{"compound": "Ag2MnSnS4", "space_group": "I-4", "method": "r2SCAN, with HSE06's ε∞", "largest coupling of a longitudinal thickness vibration [%]": 1.8, "largest longitudinal piezoelectric voltage coefficient [mV m/N]": 110.2, "largest harvesting figure e31,f²/ε [GPa]": 2.0, "largest coupling of a shear thickness vibration [%]": 7.6}